r2SCAN+rVV10 gives AlGaN$_2$ [R3m] (R3m chemical order, 12% hetero-pairs) (remark: doubtful: it includes the strain energy of another functional's geometry) an E$_{rel}$ (reference: R3m ordering, 38% unlike pairs) of 1.316 meV atom⁻¹.